DFT results

Task: estimate the DFT-LDA result for orthorhombic Na-Sr-Pd compound NaSrPd4 (Cmmm, #65).
Answer: calculated electronic band gap 0.00 eV

Q: What does HSE06 hybrid DFT give for Ba2GaSbO6 (Fm-3m)?
A: The calculated electronic band gap is 2.10 eV.

Q: What does r2SCAN meta-GGA give for tetragonal Y-Ti-Rh compound YTi6Rh3 (P4/nmm, #129)?
A: The calculated electronic band gap is 0.00 eV.

Task: estimate the HSE06 hybrid DFT result for TaS2Cl2 (C2/m).
Answer: calculated electronic band gap 2.25 eV

Task: estimate the HSE06 hybrid DFT result for LiInW2O8 (C2/c).
Answer: calculated electronic band gap 4.62 eV

Task: estimate the HSE06 hybrid DFT result for Y3BiO4Br4 (Pmm2).
Answer: calculated electronic band gap 4.80 eV

Task: estimate the HSE06 hybrid DFT result for tetragonal CaLi2Se4Si (I-42m, #121).
Answer: calculated electronic band gap 2.74 eV

Task: estimate the HSE06 hybrid DFT result for trigonal N2STh2 (P-3m1, #164).
Answer: calculated electronic band gap 2.42 eV

Task: estimate the HSE06 hybrid DFT result for TaSe2Cl2 (P-1).
Answer: calculated electronic band gap 1.61 eV

Q: What does HSE06 hybrid DFT give for monoclinic FOSc (P21/c, #14)?
A: The calculated electronic band gap is 6.40 eV.

Q: What does HSE06 hybrid DFT give for monoclinic sodium indium chloride Na3InCl6 (P21/c, #14)?
A: The calculated electronic band gap is 5.19 eV.

Q: What does DD-r²SCANH with spin-orbit coupling give for monoclinic Cu2GeO4Zn (P2/c, #13)?
A: The calculated electronic band gap is 2.66 eV.

Task: estimate the r²SCAN+rVV10 result for monoclinic sodium barium phosphide NaBaP7 (P21/m, #11).
Answer: calculated electronic band gap 1.79 eV

Task: estimate the r2SCAN meta-GGA result for orthorhombic Re-Ir compound ReIr (Pmma, #51).
Answer: calculated electronic band gap 0.00 eV

Task: estimate the HSE06 hybrid DFT result for tetragonal lithium copper bromide LiCuBr2 (I41/amd, #141).
Answer: calculated electronic band gap 2.90 eV

Task: estimate the HSE06 hybrid DFT result for trigonal GeO6PbTi (P312, #149).
Answer: calculated electronic band gap 2.56 eV

Q: What does r2SCAN meta-GGA give for trigonal zinc beryllium sulfide ZnBeS2 (P3m1, #156)?
A: The calculated electronic band gap is 3.49 eV.

Q: What does r2SCAN meta-GGA give for rhombohedral Ba-Pd-Tl compound Ba2Pd3Tl (R-3m, #166)?
A: The calculated electronic band gap is 0.00 eV.

Task: estimate the r2SCAN meta-GGA result for tetragonal strontium europium fluoride SrEuF4 (P4/mmm, #123).
Answer: calculated electronic band gap 0.27 eV

Q: What does r2SCAN meta-GGA give for BaPbTi2O6 (Pmm2)?
A: The calculated electronic band gap is 2.46 eV.

Q: What does HSE06 hybrid DFT give for ZrRhBi (F-43m)?
A: The calculated electronic band gap is 1.35 eV.

Q: What does r2SCAN meta-GGA give for orthorhombic rubidium cadmium oxide Rb2CdO2 (Pbcn, #60)?
A: The calculated electronic band gap is 1.82 eV.

Q: What does HSE06 hybrid DFT give for monoclinic SiTe6Zn4 (P21, #4)?
A: The calculated electronic band gap is 1.77 eV.

Q: What does r2SCAN meta-GGA give for monoclinic lanthanum copper sulfide LaCuS2 (P21/c, #14)?
A: The calculated electronic band gap is 1.54 eV.